- triclinic SICl in P1: HSE06+D3 theoretical lowest direct bandgap 2.689 eV